Bi2Ge3O9 (No. 176) | the Bethe-Salpeter equation for an X-ray absorption spectrum (on r2SCAN's bands) (remark: at one of O's 2 sites) | O K-edge XANES first-peak cross section (BSE) 2.27 Mb
CaK3HP2O8 (No. 12) | the Bethe-Salpeter equation for an X-ray absorption spectrum (on r2SCAN's bands) | O K-edge XANES first-peak cross section (BSE) 3.12 Mb
SrKPO4 (No. 62) | the Bethe-Salpeter equation for an X-ray absorption spectrum (on r2SCAN's bands) (remark: at one of O's 3 sites) | O K-edge XANES first-peak cross section (BSE) 2.84 Mb
SnHfO4 (No. 65) | the Bethe-Salpeter equation for an X-ray absorption spectrum (on r2SCAN's bands) (remark: at one of O's 2 sites) | O K-edge XANES first-peak cross section (BSE) 2.06 Mb
brownmillerite-type Al2Ca2O5 | the Bethe-Salpeter equation for an X-ray absorption spectrum (on r2SCAN's bands) (remark: at one of O's 3 sites) | O K-edge XANES first-peak cross section (BSE) 1.74 Mb
orthorhombic NbKO3 | the Bethe-Salpeter equation for an X-ray absorption spectrum (on r2SCAN's bands) (remark: at one of O's 2 sites) | O K-edge XANES first-peak cross section (BSE) 1.58 Mb
Na3Y3B4O12 (No. 186) | the Bethe-Salpeter equation for an X-ray absorption spectrum (on r2SCAN's bands) (remark: at one of O's 3 sites) | O K-edge XANES first-peak cross section (BSE) 1.94 Mb
MoNdBO6 (No. 14) | the Bethe-Salpeter equation for an X-ray absorption spectrum (on r2SCAN's bands) (remark: at one of O's 6 sites) | O K-edge XANES first-peak cross section (BSE) 1.36 Mb